Simulation summary

| compound | space group | functional | result |
|---|---|---|---|
| Mn<sub>3</sub>CaO<sub>4</sub> | Pm-3m, No. 221 | r²SCAN+U | elastic shear modulus 77 GPa; Young's modulus 197 GPa |
| Na<sub>2</sub>Ca<sub>3</sub>B<sub>2</sub>N<sub>6</sub>C | P4<sub>2</sub>/nnm, No. 134 | r²SCAN0 | volume 13.6 Å^3/atom |
| Ir<sub>2</sub>Ni<sub>3</sub>P<sub>3</sub> | I4/mmm, No. 139 | DFT (r2SCAN) | magnetic moment 0.00 Bohr magnetons per atom |
| Sb<sub>5</sub>Te | C2/m, No. 12 | r²SCAN+D4 | density ρ 6.36 g/cm3; E<sub>compound</sub> − E<sub>competing</sub> phases 57 meV/atom; DOS at the Fermi level 0.19 per eV per atom |